Task: estimate the PET-OMat-S (machine-learned potential) result for Zr₃S₂Se₂Te₂ (space group P3m1, #156) (P3m1 order with 26% unlike pairs) (remark: doubtful: it includes the strain energy of another functional's geometry).
Answer: E − E(P3m1 order, 16% unlike pairs) -16.51 meV per atom